amorphous ternary oxide containing gallium and zinc in a mole ratio of 1 to 1, O atom (neighbours Ga at 1.88 Å (which has 4 O), Zn at 1.97 Å (4 O), Ga at 2.00 Å (6 O)), defect-free, melt-quenched sample 7, broadened by 1 eV, energy scale aligned to the experimental peak of ZnO by r²SCAN with half a core hole (remark: such values missed their lab check; a learned potential made the glass) → O K-edge absorption threshold (taken at a cross-section of 0.25 Mb) 532.20 eV, O K-edge absorption centroid position in the 528–548 eV window 538.81 eV, energy of the 1st of 2 peaks in the oxygen K-edge X-ray absorption spectrum 535.2 eV, O K-edge XAS peak position (peak 2 of 2) 538.5 eV